crystal & space group & system & functional & remark & result & measured \\
\hline
La3CuN & P4/mmm & - & WC & doubtful & N(E) within ~0.2 eV of E$_{F}$ 0.793 states/eV per atom & - \\
TbTlSe$_{2}$ & #166 & - & DFT (PBEsol) & - & unit cell dimension a 4.128 angstrom; c-axis lattice parameter 22.74 angstrom; mass density 7.739 g/cm3; average nearest-neighbour interatomic distance 2.957 angstrom; average bond length from Tb to its 6 closest atoms 2.859 angstrom & a = 4.21, c = 23.13 Å (α-NaFeO2 type); TbTlSe2 (monoclinic): density 7.22 g/cm³ (X-ray) \\
Sn$_{5}$GeSi$_{3}$C & #8 & -3% biaxial strain parallel to (001) & DFT (PBEsol) & without LO-TO splitting & maximum zone-center phonon frequency (no LO-TO splitting) 555 cm-1 & - \\
Ba$_{2}$GaAl & #160 & +4.5% biaxial strain parallel to (0001) & DFT-LDA & doubtful & ⟨v$_{F}$⟩ 2.341 10⁵ m/s & - \\
Y$_{2}$ScRh$_{3}$ & #123 & - & HSE06 hybrid DFT & - & V/N 18.7 Å³ per atom & - \\
Cu2Bi2O2SSe & P4mm & - & r2SCAN+D3(BJ) & without LO-TO splitting & maximum zone-center phonon frequency (no LO-TO splitting) 439 cm-1 & - \\
PdCd & #221 & lattice fixed to that of PdIn & r2SCAN meta-GGA & - & average nearest-neighbour interatomic distance 2.829 angstrom; ⟨d$_{NN}$⟩ (Cd site, 8-fold coordination) 2.829 angstrom & - \\
WMo$_{3}$ & #71 & lattice fixed to that of TiMo$_{3}$ & r2SCAN meta-GGA & - & average nearest-neighbour interatomic distance 2.718 angstrom; ⟨d$_{NN}$⟩ (W site, 14-fold coordination) 2.908 angstrom & - \\
HgMgZnS$_{3}$ & #8 & - & GAM & - & V/N 23.8 Å³ per atom & - \\
PdNiSn & #131 & - & AM05 & - & N(E) within ~0.2 eV of E$_{F}$ 0.555 states/eV per atom & - \\
KRhSe$_{2}$ & #166 & - & DD-r2SCANH & - & calculated band gap E$_{g}$ 1.57 eV & - \\
B$_{2}$PSb & #160 & - & DFT (PBEsol) & - & lowest optical phonon frequency at Γ (imaginary shown as negative) 81.97 cm-1 & - \\
Ga$_{3}$B$_{2}$P$_{5}$ & #44 & - & r2SCAN+rVV10 & doubtful: it includes the strain energy of another functional's geometry & formation energy from the elements -0.35 eV atom⁻¹ & - \\
Ni$_{2}$Si$_{3}$ & #194 & - & PET-OMAD-S (machine-learned potential) & - & elastic stiffness constant C$_{44}$ 87.95 GPa; ν$_{H}$ 0.306; polycrystalline P-wave velocity 7.007 km s⁻¹; polycrystalline transverse sound velocity 3.705 km s⁻¹; Debye temperature (elastic) 528.0 K & - \\
InNbF$_{6}$ & #225 & - & r2SCAN meta-GGA & - & calculated band gap E$_{g}$ 2.97 eV & - \\
NbWRhAl & #99 & - & PET-MAD-S 1.6 (machine-learned potential) & - & elastic stiffness constant C$_{44}$ 72.65 GPa; ν$_{H}$ 0.354; polycrystalline P-wave velocity 5.075 km s⁻¹; polycrystalline transverse sound velocity 2.411 km s⁻¹; Debye temperature (elastic) 323.2 K & - \\